With r2SCAN, we obtain for Mn4FeCo3 [Immm] a net magnetic moment μ of 0.00 μB per atom.
Calculations on Sr2IrTaO6 (strontium iridium tantalum oxide) [Fm-3m] with r2SCAN yield an average electron effective mass of 0.47 m_0.
With r2SCAN, we obtain for K3Sb(NO3)3F3 [Cmc2_1] a N 2p PDOS per atom integrated over occupied states of 1.8, a centre of gravity of the occupied N 2p states with respect to the top of the valence band of -7.80 eV, an O 2p PDOS per atom integrated over occupied states of 4.5, a centre of gravity of the occupied O 2p states with respect to the top of the valence band of -3.15 eV, a F 2p PDOS per atom integrated over occupied states of 5.6 and a centre of gravity of the occupied F 2p states with respect to the top of the valence band of -3.76 eV.
With r2SCAN, we obtain for Sr2MnGaO5 (strontium manganese gallium oxide) [Fmmm] an average spin moment per Mn atom including induced moments of 3.88 μB.
With r2SCAN+rVV10, we obtain for C10H22Br2N4O2 [P-1] a calculated V(∂Eg^dir/∂V) of 0.13 eV and a bulk modulus B of 17.7 GPa.
Calculations on CaSb2F8 [C2/m] with r2SCAN+rVV10 yield an elastic shear modulus of 13.7 GPa, a modulus of elasticity of 36.1 GPa, a Poisson ratio of 0.32, a crystal density of 4.24 g cm⁻³, a bulk modulus B of 32.0 GPa and a universal elastic anisotropy index of 6.8.
With r2SCAN, we obtain for intermetallic ZrNi4Zn3 [Pmma] a minimum Ni–Zn interatomic distance of 2.48 Å and a minimum Zr–Ni interatomic distance of 2.63 Å.
With HSE06, we obtain for Rb3InOS2 [C2/m] a calculated lowest direct bandgap of 3.19 eV and a calculated Eg^SOC of 3.12 eV.
With r2SCAN, we obtain for intermetallic Y2In3 [Fdd2] a formation energy per atom of -0.60 eV atom⁻¹.
Calculations on Sr3Pb3Cu3O8Cl [Pm] with r2SCAN+U+rVV10 yield a minimum Cu–O interatomic distance of 1.86 Å, a minimum Pb–O interatomic distance of 2.11 Å, a minimum Sr–O interatomic distance of 2.44 Å and a minimum Sr–Cl interatomic distance of 3.18 Å.
With r2SCAN+U+rVV10, we obtain for FePdBr5 (iron palladium bromide) [C2/c] a minimum Fe–Br interatomic distance of 2.30 Å and a minimum Pd–Br interatomic distance of 2.44 Å.
Calculations on Sc4Sb2PS [P2/m] with r2SCAN yield a minimum Sc–P interatomic distance of 2.67 Å, a minimum Sc–S interatomic distance of 2.70 Å and a minimum Sc–Sb interatomic distance of 2.88 Å.
Calculations on intermetallic CrRh2Pt3 [Fddd] with r2SCAN yield a worst-axis resistivity scaling figure of merit ρ0 × λ of 12.9 ×10⁻¹⁶ Ω m².
Calculations on GdZn2 [Imma] with r2SCAN yield an EFG Vzz (Gd) of -5.59 ×10²¹ V/m², an EFG asymmetry (Gd) of 0.48, an absolute value of the nuclear quadrupole coupling constant of gadolinium of 172 MHz, a highest NQR transition frequency for Gd of 89.1 MHz, an EFG Vzz (Zn) of 4.81 ×10²¹ V/m² and an EFG asymmetry (Zn) of 0.13.
With r2SCAN, we obtain for La2Pd3Si (lanthanum palladium silicide) [Pmm2] a Re(ε) at 633 nm of -4.6 and an Im(ε) at 633 nm of 15.
Calculations on SrAu2GeSe4 [I222] with r2SCAN+rVV10 yield an electron DOS effective mass of 0.48 m_0, a conduction band effective density of states Nc at room temperature of 8.3e+18 cm⁻³, an energy offset of the second conduction band from the first of 1.51 eV, an effective mass of holes of 0.50 m_0, a density of states effective mass of holes of 0.68 m_0 and an effective density of states for holes at room temperature of 1.4e+19 cm⁻³.
Calculations on SrRh6Si3As [P-6m2] with r2SCAN yield an imaginary dielectric function ε2 (interband only) at 0.5 eV of 18, an imaginary dielectric function ε2 (interband only) at 0.75 eV of 33, an imaginary dielectric function ε2 (interband only) at 1 eV of 29, an imaginary dielectric function ε2 (interband only) at 1.25 eV of 22, an imaginary dielectric function ε2 (interband only) at 1.5 eV of 23 and an imaginary dielectric function ε2 (interband only) at 2 eV of 24.
With r2SCAN, we obtain for MgScZr2N4 [Imma] a reflectance at a wavelength of 450 nm of 22 %, a reflectance at a wavelength of 550 nm of 10 %, a reflectance at a wavelength of 633 nm of 3 % and a reflectance at a wavelength of 650 nm of 2 %.
Calculations on Li2VO2(PO4) [Pna2_1] with r2SCAN shifted to the HSE06 gap yield a refractive index extrapolated to infinite wavelength of 1.87, an ion-clamped dielectric constant of 3.51, a real refractive index (589 nm) of 1.91, a long-wavelength birefringence of 0.064, a birefringence value (Δn) at λ = 589 nm of 0.071 and an Abbe's number of 30.
With r2SCAN+U, we obtain for CoFeSb4O12 [Cmmm] a formation energy per atom of -1.66 eV atom⁻¹.
Calculations on Mg3Ir2Ga9 [Immm] with r2SCAN yield a PDOS(EF) of iridium 5d orbitals per eV per atom of Ir of 0.38, a PDOS(EF) of gallium 4s orbitals per eV per atom of Ga of 0.038 and a PDOS(EF) of gallium 4p orbitals per eV per atom of Ga of 0.21.
Calculations on V6AuGe [Pm-3] with r2SCAN yield a net magnetic moment μ of 0.00 μB per atom.
Calculations on intermetallic TbAu3Al7 [R-3c] with r2SCAN yield a Re(ε) at 633 nm of 7.4 and an Im(ε) at 633 nm of 33.
Calculations on IrSi2 (iridium silicide) [Cmce] with r2SCAN yield an imaginary dielectric function ε2 (interband only) at 3 eV of 8.4 and an imaginary dielectric function ε2 (interband only) at 5 eV of 11.